Computed values

PET-OMat-S (machine-learned potential) run on AlV4Se8 (F-43m, No. 216), neutral Se self-interstitial (Se(i)), 26-atom supercell, referenced to the pure elements finished: formation energy = 2.08 eV
HISS run on GaMnMoC (P63mc, No. 186), N at the C position (N(C)), 1 out of 8 finished: net spin moment of the cell = 24.44 μB, largest spin moment on one atom = 3.740 μB
r2SCAN run on NiY2Ge3 (P6/mmm, No. 191) finished: theoretical band gap = 0.00 eV
HSE06 run on Mg2SiO4 (Cmc21, No. 36), Cr at the Si position (Cr(Si)), 1 out of 6 finished: substitution energy = 2.54 eV
r2SCAN-L run on SnWTa2 (Ama2, No. 40) finished: density of states within about 0.4 eV of the Fermi level = 0.504 states/eV per atom, energy of mixing from W3Sn and Ta3Sn in the Pm-3n structure = -77.74 meV/atom
HSE06 run on Cu2PtFe (I-4m2, No. 119) finished: theoretical band gap = 0.00 eV
HSE06 run on Ni2PdCoFe2, (100) thin film, ~11 Å thick, indexed on the ordered crystal's axes, outermost Ni replaced by Au finished: theoretical band gap = 0.00 eV
PBEsol run on Tl2CaO4 (Cmcm, No. 63), neutral missing Tl atom (v(Tl)), supercell of 42 atoms finished: net spin moment of the cell = 0.930 μB, largest spin moment on one atom = 0.348 μB
PET-MAD-S 1.6 (machine-learned potential) run on Rh6Mg4InGa (I4/mmm) finished: volume = 14.8 Å³/atom
r2SCAN run on Pt4NiRu (Amm2, No. 38) finished: net magnetic moment = 0.63 μB/atom
vdW-DF3-opt2 run on Ti3HfC2N2 (P4/mmm, No. 123), neutral antisite C on the N sublattice (C(N)) (next to 6 Ti), supercell of 32 atoms finished: density of states within about 0.4 eV of the Fermi level = 0.297 states/eV per atom
N12 run on NiPt2PdS8 (C2/m, No. 12) (remark: doubtful: it includes the strain energy of another functional's geometry) finished: formation energy = -0.17 eV/atom
HSE06 run on Zn5Au6Mg (C2/m, No. 12), neutral missing Zn atom (v(Zn)) (site 2 of 3), supercell of 24 atoms (remark: doubtful) finished: density of states within about 0.4 eV of the Fermi level = 0.209 states/eV per atom
WC run on Bi2Ag2RbCs3 (Pm, No. 6), neutral missing Bi atom (v(Bi)) (site 2 of 2), supercell of 32 atoms (remark: doubtful) finished: net spin moment of the cell = 0.000 μB, largest spin moment on one atom = 0.000 μB
WC run on rhombohedral EuOF finished: density of states within about 0.2 eV of the Fermi level = 1.480 states/eV per atom, spin polarisation near the Fermi level = 100 %, largest spin moment on one atom = 6.088 μB
HSE06 run on Zr6N5O (C2/m) finished: density of states within about 0.4 eV of the Fermi level = 0.298 states/eV per atom